DFT results

formula; symmetry; system; method; result; observed
cubic BiScBa2O6; Fm-3m, No. 225; hafnium at the bismuth position (Hf_Bi), 1 out of 4; HSE06 hybrid DFT; "calculated widest gap near the Fermi level 2.936 eV; calculated gap between filled and empty levels 0.000 eV; largest spin moment on one atom 0.115 μB"; -
Cd3Hg3S5Se; P1; -; HSE06 hybrid DFT; "calculated widest gap near the Fermi level 1.042 eV; calculated gap between filled and empty levels 1.042 eV"; -
CaI2; R-3m; Te substituting for I, 1 in 24; B1WC; "calculated widest gap near the Fermi level 2.755 eV; calculated gap between filled and empty levels 1.436 eV; net spin moment of the cell 1 μB"; undoped CaI2 (P-3m1): band gap = 6.0 eV
trigonal ZrHf3S6Se2; P3m1, No. 156; neutral zirconium antisite on the hafnium site (Zr_Hf) (site 3 of 3), calculated in a cell of 36 atoms; rVV10; "calculated widest gap near the Fermi level 0.521 eV; calculated gap between filled and empty levels 0.521 eV"; -
orthorhombic Cu2Rb2STe; Amm2, No. 38; nitrogen at the sulfur position (N_S), 1 out of 6; HSE06 hybrid DFT; "calculated widest gap near the Fermi level 1.805 eV; calculated gap between filled and empty levels 1.805 eV; net spin moment of the cell 1 μB; largest spin moment on one atom 0.570 μB"; -
tetragonal Ge; P43212, No. 96; substitutional bismuth (Bi_Ge) (site 1 of 2), 1 out of 48; HSE06 hybrid DFT; "calculated widest gap near the Fermi level 0.777 eV; calculated gap between filled and empty levels 0.000 eV"; -
monoclinic KH3O2; P21/c, No. 14; neutral oxygen monovacancy (V_O) (3-fold site), calculated in a cell of 24 atoms; RS-DDH; "calculated widest gap near the Fermi level 7.745 eV; calculated gap between filled and empty levels 7.745 eV"; -
orthorhombic CdRb2Ge; Cmcm, No. 63; silicon at the germanium position (Si_Ge), 1 out of 8; HSE06 hybrid DFT; "calculated widest gap near the Fermi level 0.552 eV; calculated gap between filled and empty levels 0.552 eV"; -